DFT results

formula & case & method & remark & result \\
\hline
a-InGaZnO$_4$ (low density, 5.24 g/cc) & Zn atom (bonded to 3 O; to 4 O without the defect; 2.12 Å from the defect) at an O vacancy (charge 0; the missing O was bonded to 1 In and 2 Zn; nearest metals Zn at 1.6 Å, In at 1.8 Å, Zn at 2.1 Å, Zn at 3.8 Å and In at 4.0 Å) & r2SCAN meta-GGA & not checked against measurements; a learned potential made the glass; with the core hole its sign may differ & initial-state Zn 1s binding-energy shift (relative to its element's mean in the defect-free film) 0.63 eV; initial-state Zn 1s binding-energy shift (relative to the same atom without the defect) 0.74 eV \\
amorphous Ga-Zn-O with Ga:Zn = 1:2 & Zn atom (bonded to 4 O; 3.54 Å from the defect) at interstitial H (charge -1; as H on metal; nearest metals Ga at 1.5 Å, Zn at 2.2 Å, Zn at 2.3 Å, Zn at 2.9 Å and Zn at 3.4 Å) & r2SCAN meta-GGA & not checked against measurements; a learned potential made the glass; usually not the lowest form at this charge; without the cell's charged background, about 0.2 eV higher per unit of positive charge; with the core hole its sign may differ & initial-state Zn 1s binding-energy shift (relative to its element's mean in the defect-free film) 0.05 eV; initial-state Zn 1s binding-energy shift (relative to the same atom without the defect) -0.03 eV \\
amorphous In-Ga-Zn oxide (In:Ga:Zn = 5:1:3) & Zn atom (bonded to 4 O; 2.91 Å from the defect) at an O vacancy holding one H (charge +1; as H on metal; the missing O was bonded to 3 In and 1 Zn; nearest metals Zn at 1.6 Å, In at 2.1 Å, In at 2.6 Å, Zn at 3.0 Å and In at 3.0 Å) & r2SCAN meta-GGA & not checked against measurements; a learned potential made the glass; without the cell's charged background, about 0.2 eV higher per unit of positive charge; with the core hole its sign may differ & initial-state Zn 1s binding-energy shift (relative to its element's mean in the defect-free film) -0.04 eV; initial-state Zn 1s binding-energy shift (relative to the same atom without the defect) 0.13 eV \\
non-crystalline In–Ga–Zn oxide with [In]:[Ga]:[Zn] = 3:1:2 & Zn atom (bonded to 4 O; 3.86 Å from the defect) at an O vacancy holding one H (charge +1; as H on metal; the missing O was bonded to 4 In; nearest metals In at 2.0 Å, In at 2.3 Å, In at 2.4 Å, In at 2.4 Å and In at 3.4 Å) & r2SCAN meta-GGA & not checked against measurements; a learned potential made the glass; the structure isn't a minimum in HSE06; includes a lasting rearrangement of the glass; without the cell's charged background, about 0.2 eV higher per unit of positive charge; with the core hole its sign may differ & initial-state Zn 1s binding-energy shift (relative to its element's mean in the defect-free film) 0.33 eV; initial-state Zn 1s binding-energy shift (relative to the same atom without the defect) 0.07 eV \\
non-crystalline In–Ga–Zn oxide with [In]:[Ga]:[Zn] = 1:3:6 & Zn atom (bonded to 4 O; 3.70 Å from the defect) at an O vacancy (charge +2; the missing O was bonded to 1 Ga and 2 Zn; nearest metals Zn at 1.9 Å, Ga at 2.4 Å, Zn at 2.5 Å, Ga at 2.8 Å and Zn at 3.6 Å) & r2SCAN meta-GGA & not checked against measurements; a learned potential made the glass; without the cell's charged background, about 0.2 eV higher per unit of positive charge; with the core hole its sign may differ & initial-state Zn 1s binding-energy shift (relative to its element's mean in the defect-free film) 0.13 eV; initial-state Zn 1s binding-energy shift (relative to the same atom without the defect) -0.36 eV \\
amorphous In-Zn-O with In:Zn = 1:3 & Zn atom (bonded to 5 O; 3.99 Å from the defect) at interstitial H (charge -1; as H on metal; nearest metals Zn at 1.8 Å, Zn at 1.9 Å, In at 2.1 Å, Zn at 2.9 Å and Zn at 3.0 Å) & r2SCAN meta-GGA & not checked against measurements; a learned potential made the glass; usually not the lowest form at this charge; without the cell's charged background, about 0.2 eV higher per unit of positive charge; with the core hole its sign may differ & initial-state Zn 1s binding-energy shift (relative to its element's mean in the defect-free film) -0.01 eV; initial-state Zn 1s binding-energy shift (relative to the same atom without the defect) 0.06 eV \\
non-crystalline In–Ga–Zn oxide with [In]:[Ga]:[Zn] = 4:2:3 & Zn atom (bonded to 4 O; 3.28 Å from the defect) at an O vacancy holding two H (charge +2; as one H on metal and a hydroxyl; the missing O was bonded to 4 In; nearest metals In at 2.1 Å, In at 2.3 Å, In at 2.6 Å, In at 2.6 Å and In at 3.3 Å) & r2SCAN meta-GGA & not checked against measurements; a learned potential made the glass; without the cell's charged background, about 0.2 eV higher per unit of positive charge; with the core hole its sign may differ & initial-state Zn 1s binding-energy shift (relative to its element's mean in the defect-free film) 0.04 eV; initial-state Zn 1s binding-energy shift (relative to the same atom without the defect) -0.03 eV \\
non-crystalline In–Ga–Zn oxide with [In]:[Ga]:[Zn] = 2:1:1 & Zn atom (bonded to 4 O; 3.78 Å from the defect) at an O vacancy (charge 0; the missing O was bonded to 1 In, 1 Ga and 2 Zn; nearest metals In at 1.5 Å, Ga at 1.8 Å, Zn at 1.8 Å, Zn at 2.8 Å and Ga at 3.7 Å) & r2SCAN meta-GGA & not checked against measurements; a learned potential made the glass; with the core hole its sign may differ & initial-state Zn 1s binding-energy shift (relative to its element's mean in the defect-free film) -0.15 eV; initial-state Zn 1s binding-energy shift (relative to the same atom without the defect) -0.13 eV \\
amorphous Ga-Zn-O with Ga:Zn = 1:5 & Zn atom (bonded to 3 O; to 4 O without the defect; 2.32 Å from the defect) at an O vacancy (charge +2; the missing O was bonded to 4 Zn; nearest metals Zn at 2.1 Å, Zn at 2.3 Å, Zn at 2.3 Å, Zn at 2.4 Å and Zn at 2.9 Å) & r2SCAN meta-GGA & not checked against measurements; a learned potential made the glass; without the cell's charged background, about 0.2 eV higher per unit of positive charge; with the core hole its sign may differ & initial-state Zn 1s binding-energy shift (relative to its element's mean in the defect-free film) 1.17 eV; initial-state Zn 1s binding-energy shift (relative to the same atom without the defect) 1.05 eV \\
amorphous Ga-Zn-O with Ga:Zn = 1:1 & Zn atom (bonded to 4 O; 3.70 Å from the defect) at an O vacancy holding one H (charge +1; as H on metal; the missing O was bonded to 2 Ga and 1 Zn; nearest metals Zn at 1.9 Å, Ga at 2.1 Å, Ga at 2.2 Å, Ga at 3.2 Å and Zn at 3.2 Å) & r2SCAN meta-GGA & not checked against measurements; a learned potential made the glass; without the cell's charged background, about 0.2 eV higher per unit of positive charge; with the core hole its sign may differ & initial-state Zn 1s binding-energy shift (relative to its element's mean in the defect-free film) -0.02 eV; initial-state Zn 1s binding-energy shift (relative to the same atom without the defect) -0.14 eV \\
amorphous In-Ga-Zn oxide (In:Ga:Zn = 1:4:1) & Zn atom (with a share of the trapped electrons; neighbours O at 1.99, 2.05, 2.15 and 2.20 Å; nearest metal Ga at 2.40 Å; 3.17 Å from the defect) at an O vacancy holding one H (charge -1; as H on metal; the missing O was bonded to 3 Ga; nearest metals Ga at 1.8 Å, Ga at 2.2 Å, Ga at 2.4 Å, Ga at 2.8 Å and Zn at 3.2 Å) & r2SCAN meta-GGA & not checked against measurements; a learned potential made the glass; it may ionize in a larger cell; metals trap two of the electrons, and in HSE06 such forms are almost never as stable as charge +1; without the cell's charged background, about 0.2 eV higher per unit of positive charge; with the core hole its sign may differ & initial-state Zn 1s binding-energy shift (relative to its element's mean in the defect-free film) 0.02 eV; initial-state Zn 1s binding-energy shift (relative to the same atom without the defect) -0.20 eV \\
amorphous Ga-Zn oxide (Ga:Zn = 2:1) & Zn atom (bonded to 4 O; 3.83 Å from the defect) at interstitial H (charge -1; as H on metal; nearest metals Zn at 1.6 Å, Zn at 1.7 Å, Zn at 2.4 Å, Zn at 2.8 Å and Ga at 3.5 Å) & r2SCAN meta-GGA & not checked against measurements; a learned potential made the glass; usually not the lowest form at this charge; includes a lasting rearrangement of the glass; without the cell's charged background, about 0.2 eV higher per unit of positive charge; with the core hole its sign may differ & initial-state Zn 1s binding-energy shift (relative to its element's mean in the defect-free film) -0.23 eV; initial-state Zn 1s binding-energy shift (relative to the same atom without the defect) 0.20 eV \\
non-crystalline In–Ga–Zn oxide with [In]:[Ga]:[Zn] = 2:3:1 & Zn atom (bonded to 5 O; to 6 O without the defect; 2.47 Å from the defect) at interstitial H (charge +1; as a hydroxyl; nearest metals Ga at 2.4 Å, In at 2.4 Å, Zn at 2.5 Å, Ga at 2.6 Å and Ga at 2.9 Å) & r2SCAN meta-GGA & not checked against measurements; a learned potential made the glass; without the cell's charged background, about 0.2 eV higher per unit of positive charge; with the core hole its sign may differ & initial-state Zn 1s binding-energy shift (relative to its element's mean in the defect-free film) -0.32 eV; initial-state Zn 1s binding-energy shift (relative to the same atom without the defect) 0.56 eV \\
amorphous In-Zn-O with In:Zn = 1:5 & Zn atom (bonded to 5 O; 3.58 Å from the defect) at an O vacancy holding one H (charge +1; as H on metal; the missing O was bonded to 4 Zn; nearest metals Zn at 1.8 Å, Zn at 1.8 Å, Zn at 2.4 Å, Zn at 2.9 Å and Zn at 3.1 Å) & r2SCAN meta-GGA & not checked against measurements; a learned potential made the glass; without the cell's charged background, about 0.2 eV higher per unit of positive charge; with the core hole its sign may differ & initial-state Zn 1s binding-energy shift (relative to its element's mean in the defect-free film) -0.36 eV; initial-state Zn 1s binding-energy shift (relative to the same atom without the defect) -0.07 eV \\
non-crystalline In–Ga–Zn oxide with [In]:[Ga]:[Zn] = 1:2:1 & Zn atom (bonded to 4 O; to 5 O without the defect; 3.82 Å from the defect) at interstitial H (charge +1; as a hydroxyl; nearest metals Ga at 2.4 Å, Ga at 2.4 Å, Zn at 2.4 Å, Ga at 2.7 Å and Zn at 2.8 Å) & r2SCAN meta-GGA & not checked against measurements; a learned potential made the glass; without the cell's charged background, about 0.2 eV higher per unit of positive charge; with the core hole its sign may differ & initial-state Zn 1s binding-energy shift (relative to its element's mean in the defect-free film) -0.01 eV; initial-state Zn 1s binding-energy shift (relative to the same atom without the defect) 0.24 eV \\
non-crystalline In–Ga–Zn oxide with [In]:[Ga]:[Zn] = 1:1:4 & Zn atom (bonded to 4 O; to 5 O without the defect; 2.56 Å from the defect) at an O vacancy holding one H (charge -1; as H on metal; the missing O was bonded to 1 Ga and 3 Zn; nearest metals Ga at 1.7 Å, Zn at 2.0 Å, Zn at 2.5 Å, Zn at 2.6 Å and Zn at 3.3 Å) & r2SCAN meta-GGA & not checked against measurements; a learned potential made the glass; it may ionize in a larger cell; metals trap two of the electrons, and in HSE06 such forms are almost never as stable as charge +1; includes a lasting rearrangement of the glass; without the cell's charged background, about 0.2 eV higher per unit of positive charge; with the core hole its sign may differ & initial-state Zn 1s binding-energy shift (relative to its element's mean in the defect-free film) 0.21 eV; initial-state Zn 1s binding-energy shift (relative to the same atom without the defect) 0.20 eV \\
amorphous In-Ga-Zn oxide (In:Ga:Zn = 5:1:6) & Zn atom (with a share of the trapped electrons; neighbours O at 1.93, 2.08 and 2.13 Å; nearest metal Zn at 2.46 Å; 1.64 Å from the defect) at an O vacancy holding one H (charge -1; as H on metal; the missing O was bonded to 1 In and 3 Zn; nearest metals Zn at 1.6 Å, Zn at 1.8 Å, In at 2.0 Å, Zn at 2.2 Å and Zn at 3.1 Å) & r2SCAN meta-GGA & not checked against measurements; a learned potential made the glass; it may ionize in a larger cell; metals trap two of the electrons, and in HSE06 such forms are almost never as stable as charge +1; without the cell's charged background, about 0.2 eV higher per unit of positive charge; with the core hole its sign may differ & initial-state Zn 1s binding-energy shift (relative to its element's mean in the defect-free film) 0.67 eV; initial-state Zn 1s binding-energy shift (relative to the same atom without the defect) 0.54 eV \\
amorphous In-Ga-Zn oxide (In:Ga:Zn = 1:3:2) & Zn atom (bonded to 4 O; 3.40 Å from the defect) at an O vacancy (charge +2; the missing O was bonded to 3 Ga; nearest metals Ga at 1.9 Å, Ga at 1.9 Å, Ga at 2.4 Å, Zn at 2.7 Å and Zn at 3.1 Å) & r2SCAN meta-GGA & not checked against measurements; a learned potential made the glass; without the cell's charged background, about 0.2 eV higher per unit of positive charge; with the core hole its sign may differ & initial-state Zn 1s binding-energy shift (relative to its element's mean in the defect-free film) -0.24 eV; initial-state Zn 1s binding-energy shift (relative to the same atom without the defect) 0.12 eV \\
non-crystalline In–Ga–Zn oxide with [In]:[Ga]:[Zn] = 2:1:2 & Zn atom (bonded to 5 O; 3.85 Å from the defect) at an O vacancy (charge +2; the missing O was bonded to 1 In, 1 Ga and 1 Zn; nearest metals Zn at 2.3 Å, Ga at 2.7 Å, In at 3.0 Å, In at 3.1 Å and Ga at 3.4 Å) & r2SCAN meta-GGA & not checked against measurements; a learned potential made the glass; without the cell's charged background, about 0.2 eV higher per unit of positive charge; with the core hole its sign may differ & initial-state Zn 1s binding-energy shift (relative to its element's mean in the defect-free film) -0.06 eV; initial-state Zn 1s binding-energy shift (relative to the same atom without the defect) 0.06 eV \\
amorphous In-Ga-Zn oxide (In:Ga:Zn = 3:1:1) & Zn atom (bonded to 4 O; to 5 O without the defect; 2.28 Å from the defect) at an O vacancy (charge +2; the missing O was bonded to 2 In and 2 Zn; nearest metals In at 2.0 Å, Zn at 2.3 Å, Zn at 2.3 Å, In at 3.0 Å and Zn at 3.4 Å) & r2SCAN meta-GGA & not checked against measurements; a learned potential made the glass; includes a lasting rearrangement of the glass; without the cell's charged background, about 0.2 eV higher per unit of positive charge; with the core hole its sign may differ & initial-state Zn 1s binding-energy shift (relative to its element's mean in the defect-free film) 0.20 eV; initial-state Zn 1s binding-energy shift (relative to the same atom without the defect) 0.40 eV \\
amorphous In-Zn-O with In:Zn = 1:1 & Zn atom (bonded to 4 O; 3.84 Å from the defect) at interstitial H (charge -1; as H on metal; nearest metals In at 2.0 Å, In at 2.0 Å, Zn at 2.8 Å, In at 2.9 Å and In at 3.8 Å) & r2SCAN meta-GGA & not checked against measurements; a learned potential made the glass; usually not the lowest form at this charge; without the cell's charged background, about 0.2 eV higher per unit of positive charge; with the core hole its sign may differ & initial-state Zn 1s binding-energy shift (relative to its element's mean in the defect-free film) 0.08 eV; initial-state Zn 1s binding-energy shift (relative to the same atom without the defect) -0.10 eV \\
non-crystalline In–Ga–Zn oxide with [In]:[Ga]:[Zn] = 1:1:2 & Zn atom (neighbours O at 1.90, 2.04, 2.08, 2.12 and 2.19 Å; nearest metal Ga at 2.73 Å), defect-free, quenched sample 4 & r2SCAN meta-GGA & not checked against measurements; a learned potential made the glass & initial-state Zn 1s binding-energy shift (relative to its element's mean in the defect-free film) -0.18 eV \\